Calculated properties

reaction Rh(acac)(cod)* + O* → Rh(acac)* + cyclo[CH(O)CH2CH2CHCHCH2CH2CH]* on Rh(100), acac: acetylacetonate, cod: 1,5-cyclooctadiene / optB88-vdW//rev-vdW-DF2 (remark: the same calculation in rev-vdW-DF2 missed its lab check; close to its periodic image, so may depend on the cell's size; only an estimate, as no saddle converged) / E_act vs. separately adsorbed reactants: 2.17 eV
reaction Ir(CH2CHCHCH2)(Cp)* + O* → Ir(CH2CHCCH2)(Cp)* + OH* on Ir(211) precovered with 7.7 O per nm², cell cross-section 1.82 nm^2 / optB88-vdW//rev-vdW-DF2 (remark: the same calculation in rev-vdW-DF2 missed its lab check on clean surfaces' barriers) / E_act vs. separately adsorbed reactants: 1.34 eV